First-principles data

At the r2SCAN+rVV10 level, (H3O)Cl [R3m] shows an average electron effective mass of 0.43 m0. According to r2SCAN+rVV10, Cu2FeGeTe4 [I-42m] has an average electron effective mass of 0.94 m0. At the r2SCAN+rVV10 level, BaZnSn2S6 [C2/c] shows an average electron effective mass of 0.42 m0. According to r2SCAN+rVV10, CsTbCdSe3 [Cmcm] has an average electron effective mass of 0.57 m0. At the r2SCAN level, CsNpPuO6 [C2/m] shows an average electron effective mass of 3.10 m0. According to r2SCAN, TlAg3S2 [Pbcn] has an average electron effective mass of 0.34 m0. According to r2SCAN+rVV10, CsPu2Cl5 [Immm] has an average electron effective mass of 0.79 m0. At the r2SCAN level, CuTh2(PO4)3 [C2/c] shows an average electron effective mass of 3.80 m0. According to r2SCAN, CdAlNpO6 [P-31c] has an average electron effective mass of 21.00 m0. At the r2SCAN level, RaSi6N8 [Imm2] shows an average electron effective mass of 1.20 m0. According to r2SCAN+rVV10, BaIn2ThCl8 [Pmmm] has an average electron effective mass of 11.00 m0. At the r2SCAN level, MgSO4 (magnesium sulfate) [F-43m] shows an average electron effective mass of 0.66 m0. According to r2SCAN, PbBiF5 [P1] has an average electron effective mass of 1.30 m0. According to r2SCAN+rVV10, C13H15AlN2 [P-1] has an average electron effective mass of 5.50 m0. At the r2SCAN level, Al2SnO5 [Cmcm] shows an average electron effective mass of 0.42 m0. At the r2SCAN level, Pb2SmAl3O8 [Pn-3m] shows an average electron effective mass of 0.79 m0. At the r2SCAN+U level, Tl2InUI6 [R3] shows an average electron effective mass of 1.30 m0. At the r2SCAN level, Li2AgRuCl8 [P2/m] shows an average electron effective mass of 4.00 m0. According to r2SCAN+rVV10, Rb2PbBr4 [Pbam] has an average electron effective mass of 0.79 m0. According to r2SCAN, CeCdAsN [P4/nmm] has an average electron effective mass of 6.10 m0. At the r2SCAN+U level, Li3MnFe2(BO3)3 [P1] shows an average electron effective mass of 0.66 m0. At the r2SCAN+rVV10 level, Tl3Ac2BiS6 [C2/m] shows an average electron effective mass of 0.29 m0. At the r2SCAN level, CsRbCuF4 [Cmcm] shows an average electron effective mass of 7.00 m0. At the r2SCAN+U level, Sr8Fe2Ru2O13 [C2/m] shows an average electron effective mass of 9.40 m0. At the r2SCAN+rVV10 level, BaSrS2 [R3m] shows an average electron effective mass of 0.61 m0. According to r2SCAN, pyrite-type GeN2 has an average electron effective mass of 0.55 m0. At the r2SCAN level, BaSiF [R-3m] shows an average electron effective mass of 0.35 m0. According to r2SCAN+rVV10, PuHfBr6 [C2/m] has an average electron effective mass of 0.73 m0. According to r2SCAN+rVV10, C21H16FN [P-1] has an average electron effective mass of 7.80 m0. At the HSE06 + SOC level, BiPd2O4 [P-1] shows an average electron effective mass of 1.30 m0. At the r2SCAN+rVV10 level, RbPbPmCl6 [P-31c] shows an average electron effective mass of 8.10 m0. At the r2SCAN+U level, Mn5Si4O14 [P-1] shows an average electron effective mass of 19.00 m0.